Simulation summary

At the DFT-PBEsol level, body-centered cubic elemental silver shows a Fermi-surface average of v_F of 13.62 10⁵ m/s, a single-crystal elastic constant C11 of 109.0 GPa, a single-crystal elastic constant C12 of 118.5 GPa and a single-crystal elastic constant C44 of 71.85 GPa.

At the DFT-PBE level, InGaNSb (R3m) (+2.4% biaxial strain in the (10-10) plane) (remark: doubtful) shows a Fermi-surface average of v_F of 4.607 10⁵ m/s and a strain energy of 6.275 meV/atom.

At the DFT-r2SCAN level, titanium (P6/mmm, no. 191) shows a Fermi-surface average of v_F of 2.254 10⁵ m/s.

According to DFT-PBE, CoAgAl (I4mm) has a Fermi-surface average of v_F of 4.371 10⁵ m/s.

According to DFT-PBEsol, PtCrO2 (R-3m, no. 166) (remark: not the ground state; doubtful) has a Fermi-surface average of v_F of 5.840 10⁵ m/s.

At the AM05 level, Mn2NBr (P3m1, no. 156) (with the lattice vectors of Co2NBr) (remark: doubtful) shows a Fermi-surface average of v_F of 2.003 10⁵ m/s.

According to DFT-PBEsol, AuCu3-type LaBi3 (remark: doubtful) has a Fermi-surface average of v_F of 8.180 10⁵ m/s.

According to DFT-PBEsol, CaS3 (Pmm2) (at 0.5 GPa) has a Fermi-surface average of v_F of 13.49 10⁵ m/s.

According to DFT-PBEsol, BaZrO2 (R3m) (-3% uniaxial strain along [0001]) has a Fermi-surface average of v_F of 1.853 10⁵ m/s.

According to DFT-PBEsol, CoAlNi (P3m1, no. 156) has a Fermi-surface average of v_F of 2.128 10⁵ m/s, a spin polarisation of the electronic states near the Fermi level of -35.23 %, a maximum local spin moment of 1.054 μB, a Drude plasma energy ħω_p averaged over directions of 4.359 eV, an in-plane Drude plasma frequency of 4.483 eV and a bare c-axis plasma frequency ω_p,c of 4.099 eV.

At the optB88-vdW level, TaWN2 (P4/mmm) (remark: doubtful) shows a Fermi-surface average of v_F of 6.233 10⁵ m/s.

According to PBE+D3(BJ), indium(III) phosphide (P4/nmm, no. 129) has a Fermi-surface average of v_F of 3.851 10⁵ m/s, a Drude plasma energy ħω_p averaged over directions of 2.899 eV, an in-plane Drude plasma frequency of 3.308 eV, a ρ × λ (directional average) of 34.09 10⁻¹⁶ Ω m² and an in-plane ρλ product of 29.61 10⁻¹⁶ Ω m².

According to r2SCAN+SOC, YSi3 (Pm-3m) (at 10 GPa) has a Fermi-surface average of v_F of 8.225 10⁵ m/s.

According to DFT-PBEsol, Mn2SSe (P-6m2, no. 187) (-2% uniaxial deformation along [1-100]) has a Fermi-surface average of v_F of 2.943 10⁵ m/s, a maximum local spin moment of 3.543 μB, a strain energy of 1.647 meV/atom and an axial stress under uniaxial loading (tensile positive) of -1.494 GPa.

At the SCAN level, L12 Ag3In (at 20 GPa) shows a Fermi-surface average of v_F of 14.10 10⁵ m/s.

According to PW91, NiPd (Pm-3m, no. 221) (at 1.5 GPa) has a Fermi-surface average of v_F of 3.051 10⁵ m/s, a spin polarisation of the electronic states near the Fermi level of -37.17 % and a maximum local spin moment of 0.640 μB.